Co1 Fe3 In3 O12 Sn1 in P63mc by r2SCAN+U => magnetization M 0.00 μB/atom
HfMn2Be3 intermetallic in P6/mmm by r²SCAN => E_form -0.09 eV atom⁻¹
Ni3Pa2O8 in C2/m by r2SCAN+U => E_form -2.57 eV atom⁻¹
MoCo2Pt in I-4m2 by r²SCAN => shear modulus 110 GPa, modulus of elasticity in tension 284 GPa
YZrMnB6 (yttrium zirconium manganese boride) in Pbam, double counting: fixed, kelvin: 600 by PBEsol+DMFT at 600 K with a fixed double counting, paramagnetic => paramagnetic DMFT band gap 0.0 eV, DMFT quasiparticle mass enhancement m*/mb 1.20, DMFT-calculated electronic heat capacity coefficient per f.u. 4.0 mJ/(mol K²), maximum persistent local magnetic moment along one axis in the paramagnetic state (DMFT) 0.30 Bohr magnetons, maximum DMFT instantaneous local moment √⟨m_z²⟩ 1.89 Bohr magnetons
Y2TiAl intermetallic in P3 by r²SCAN (remark: the magnetic order is undecided) => maximum local magnetic moment 0.61 Bohr magnetons, μ0M 0.08 T, Fermi-level spin polarization magnitude 30 %
LaYH4 (lanthanum yttrium hydride) in R-3m by the RPA on a reaction (on r2SCAN's orbitals) => RPA H2 release energy 1.84 eV per molecule
ZrSnSe3 (zirconium tin selenide) in Pnma by r²SCAN => E_form -1.14 eV atom⁻¹
Sr3Ni2H9 in P-3m1 by r²SCAN => volume 10.8 Å³/atom
ZnHfRuO6 (zinc hafnium ruthenium oxide) in Pnc2 by r²SCAN => density ρ 7.26 g/cm³, energy relative to competing phases 107 meV atom⁻¹, cohesive energy 5.40 eV atom⁻¹, DOS(EF) 0.27 per eV per atom
Ru2VO7 (ruthenium vanadium oxide) in Cc by r2SCAN+rVV10 => volume 10.3 Å³/atom
Rh2 S6 Si1 Zn1 in Cm by r2SCAN+rVV10 => E_form -0.75 eV atom⁻¹